Simulation summary

## HfSn3Se6S2, sheet, -0.75% biaxial strain in its plane
GGA-PBEsol results
remark: doubtful: the gap is so narrow that the bands may be inverted
electron band mass: 0.39 m_0

## anatase HfO2 (I41/amd)
optB88-vdW results
electron band mass: 0.61 m_0

## ordered ScIn₀.₅Ga₀.₅O₃ (Cm), +0.75% uniaxial strain along [010]
r²SCAN results
electron band mass: 0.46 m_0

## ordered Mg₀.₂₅Cd₀.₂₅Zn₀.₅Te (P4̄m2)
GGA-PBE results
electron band mass: 0.10 m_0

## Li2TaNbO6 (R-3), -0.8% biaxial strain in the (0001) plane
GGA-PBEsol results
electron band mass: 0.62 m_0

## InNbO₄ (P4̄m2), at 6 GPa
GGA-PBEsol results
remark: doubtful
electron band mass: 0.67 m_0

## ordered Mg₀.₂Zn₀.₈O (R3m)
GGA-PBE results
electron band mass: 0.18 m_0

## cubic BaTiO₃, -1.2% biaxial strain in the (001) plane
GGA-PBE results
electron band mass: 0.60 m_0
expt.: unstrained BaTiO3 (phase not stated): electron mass = 10 m_e (smallest effective mass, slightly oxygen-deficient)

## ZrTiO4 (Pmn21), +2.25% shear strain between [100] and [010]
GGA-PBEsol results
electron band mass: 0.93 m_0

## SnGePCl, two-dimensional crystal
LAK results
remark: doubtful: the k-points may have missed a band edge, or a crossing of bands
electron band mass: 0.83 m_0

## Ga₂AlBN₄ (Cm)
GGA-PBEsol results
electron band mass: 0.30 m_0

## CdInAlO₄ (Imma), -2.4% biaxial strain in the (001) plane
GGA-PBE results
electron band mass: 0.22 m_0

## YSc₂InN₄ (I4̄m2)
LAK results
electron band mass: 0.37 m_0

## InSc₂BN₄ (P3m1)
GGA-PBE results
electron band mass: 0.30 m_0

## Pb2HfTiO6 (I4/m)
GGA-PBEsol results
remark: doubtful
electron band mass: 0.84 m_0

## ordered Na₀.₅K₀.₅HO (Pm)
PBE+D4 results
electron band mass: 0.50 m_0

## ordered GeSe₀.₅Te₀.₅ (Pmn2₁)
r2SCAN+rVV10 results
electron band mass: 0.32 m_0

## Y2O2Te (I4/mmm), +2% biaxial strain in the (001) plane
revPBE results
electron band mass: 1.68 m_0

## GeSb₂SeTe₃, two-dimensional crystal, -1% uniaxial strain along a shortest lattice vector
LDA results
remark: doubtful: the gap is so narrow that the bands may be inverted
electron band mass: 0.10 m_0

## LiSbO₃ (R3̄), -4.5% biaxial strain in the (11-20) plane
GGA-PBE results
electron band mass: 0.43 m_0

## ordered In₀.₂₅Ga₀.₇₅Te₀.₃₇₅Se₀.₆₂₅ (P3m1), at 0.5 GPa
PBE+D3(BJ) results
electron band mass: 0.07 m_0

## SnGeN2 (Ima2), -1.5% biaxial strain in the (010) plane
GGA-PBE results
electron band mass: 0.28 m_0

## ordered Sn₀.₅Ge₀.₅Se₀.₂₅Te₀.₇₅ (Cm), +0.8% uniaxial strain along [001]
GGA-PBE results
electron band mass: 0.18 m_0

## ordered GaP₀.₂Sb₀.₈ (I4̄)
GGA-PBEsol results
electron band mass: 0.02 m_0

## Ag₃SnP₇ (P2₁/m)
LDA results
remark: doubtful
electron band mass: 0.30 m_0

## GeSi₆C₇ (R3m), on the lattice of SnSi6C7
GGA-PBE results
electron band mass: 0.46 m_0

## Li6InAuS4 (R-3)
GGA-PBE results
remark: doubtful
electron band mass: 0.60 m_0

## ordered Ga₀.₅Al₀.₅Sb₀.₇₅As₀.₂₅ (Fmm2)
PBE+D3(BJ) results
electron band mass: 0.12 m_0

## Mg2Zn2S3Se (P3m1), +2.4% biaxial strain in the (10-10) plane, other dimensions held
revPBE+SOC results
electron band mass: 0.20 m_0

## Hf2ZrTiS8 (I-4)
GGA-PBE results
remark: doubtful
electron band mass: 2.62 m_0

## ordered Ge₀.₂Si₀.₈C (P3m1), +1% biaxial strain in the (0001) plane
GFN1-xTB (tight binding) results
electron band mass: 0.54 m_0

## LaLuAl₂O₆ (I4̄2m)
GGA-PBE results
electron band mass: 0.75 m_0